According to DFT (r2SCAN), HfO2 (Pca21) (polar orthorhombic structure, axes b < c < a, in tension along [001], other stresses relaxed) has a lowest normal-mode frequency of a small supercell at tensile strain ε = 8.8% (centre-of-mass translations omitted, negative for an unstable mode) of 2.53 THz.
At the DFT (r2SCAN) level, hafnium nitride (HfN) (Fm$\bar{3}$m, no. 225) (under uniaxial tension along [110], all other stress components relaxed) shows a lowest normal-mode frequency of a small supercell at tensile strain ε = 15% (centre-of-mass translations omitted, negative for an unstable mode) of 1.77 THz.
According to DFT (r2SCAN), tantalum trialuminide (TaAl$_{3}$) (I4/mmm, no. 139) (D0₂₂-type, [010] shear on (001), only the resolved shear stress nonzero) has a lowest phonon frequency on a small supercell's q-grid at shear strain γ = 14% (zone-center acoustic modes omitted, negative for an unstable mode) of 2.66 THz and a lowest phonon frequency on a small supercell's q-grid at shear strain γ = 21% (zone-center acoustic modes omitted, negative for an unstable mode) of 0.63 THz.
According to DFT (r2SCAN), ZrN (Fm-3m) (under a constant hydrostatic pressure of 8 GPa, in tension along [111], other stresses relaxed, stress and strain counted from the hydrostatic state) has a lowest normal-mode frequency of a small supercell at tensile strain ε = 15% (centre-of-mass translations omitted, negative for an unstable mode) of 2.99 THz and a lowest normal-mode frequency of a small supercell at tensile strain ε = 20% (centre-of-mass translations omitted, negative for an unstable mode) of 1.47 THz.